First-principles data

Within DFT (r2SCAN), the Mössbauer signal from 119Sn nuclei in Sc2Ru5SnB2 (space group P4/mbm) is found to have a Sn Mössbauer isomer shift with respect to CaSnO3 or SnO2 of 1.34 mm/s, a nuclear quadrupole splitting of Sn of -0.93 mm/s, a Vzz(Sn) of 11.2 ×10²¹ V/m² and a Sn quadrupolar asymmetry parameter ηQ of 0.00.